Computed values

- a-Al2O3 with F coverage of 7.2 nm⁻², Cl atom (bonded to Al, and to Al of the surface) of intact adsorbed AlMe2Cl, coverage 0.90 × 10¹⁴ cm⁻²: HSE06 ΔSCF on r²SCAN+rVV10 geometries (remark: its lab check passed, but had no case like this; one small patch, and a learned potential made the glass; the surface is metastable, as it has a lower form; a bond of the surface opens) Cl 2p3/2 XPS binding energy referred to the vacuum level of the surface before adsorption and calibrated to a single measured peak 205.85 eV
- clean (10-10) surface of AlN, Cl atom (in ClMoO2; bonded to Mo, and to Al of the surface) of reacted MoO2Cl2 (split into ClMoO2 (on Al and N) and Cl (on Al)), coverage 1.08 × 10¹⁴ cm⁻²: PBEsol ΔSCF on r²SCAN+rVV10 geometries (remark: its lab check passed, but had no case like this; other products may be lower) Cl 2p3/2 XPS binding energy referred to the vacuum level of the surface before adsorption and calibrated to a single measured peak 203.68 eV
- bare Ru(0001), Cl atom (in Cl2Si; bonded to Si, and to Ru of the surface) of reacted SiHCl3 (split into Cl2Si (on Ru), H (on Ru) and Cl (on Ru)), coverage 0.99 per nm²: RPBE ΔSCF on r²SCAN+rVV10 geometries (remark: its lab check passed, but had no case like this; other products may be lower) Cl 2p3/2 XPS peak position on a Fermi-referenced binding-energy scale calibrated with one measured line 198.80 eV
- bare Al(111) slab, Cl atom (bonded to Al of the surface) of the adsorbed product of the step MoCl4* → MoCl3* + Cl* (earlier: MoCl5 dissociates at its bond to Cl), coverage 0.91 × 10¹⁴ cm⁻²: r²SCAN ΔSCF on r²SCAN+rVV10 geometries (remark: its lab check passed, but had no case like this; the product may have lower forms) Cl 2p3/2 XPS peak position on a Fermi-referenced binding-energy scale calibrated with one measured line 198.51 eV
- bare RuAl(110), Cl atom (bonded to B) of intact adsorbed BCl3, coverage 1.00 per nm²: RPBE ΔSCF on r²SCAN+rVV10 geometries (remark: its lab check passed, but had no case like this; at best metastable, as a reacted form is lower; a charge-transfer final state, so the main line may lie higher) Cl 2p3/2 XPS peak position on a Fermi-referenced binding-energy scale calibrated with one measured line 200.65 eV
- amorphous SiO2 with a surface Si-CH3 density of 4.1 nm⁻², Cl atom (in Cl3Hf; bonded to Hf; one of 3 alike) of reacted HfCl4 (split into Cl3Hf (on O) and Cl (on Si)), coverage 0.69 × 10¹⁴ cm⁻²: PBEsol ΔSCF on r²SCAN+rVV10 geometries (remark: its lab check passed, but had no case like this; one small patch, and a learned potential made the glass; other products may be lower) Cl 2p3/2 XPS binding energy referred to the vacuum level of the surface before adsorption and calibrated to a single measured peak 204.70 eV
- bare Mo(110) slab, Cl atom (bonded to Si, and to Mo of the surface) of intact adsorbed SiMe3Cl, coverage 0.89 × 10¹⁴ cm⁻²: PBEsol ΔSCF on r²SCAN+rVV10 geometries (remark: its lab check passed, but had no case like this; at best metastable, as a reacted form is lower) Cl 2p3/2 XPS peak position on a Fermi-referenced binding-energy scale calibrated with one measured line 200.00 eV
- pristine NiSi(010) in the Pnma setting with b as the smallest lattice parameter, Cl atom (bonded to Mo, and to Si of the surface; one of 2 alike) of intact adsorbed MoCl5, coverage 0.89 × 10¹⁴ cm⁻²: PBEsol ΔSCF on r²SCAN+rVV10 geometries (remark: its lab check passed, but had no case like this; the thin slab distorts; the surface is metastable, as it has a lower form; partly dissociated, with a bond stretched by over 18%; at best metastable, as a reacted form is lower) Cl 2p3/2 XPS peak position on a Fermi-referenced binding-energy scale calibrated with one measured line 199.07 eV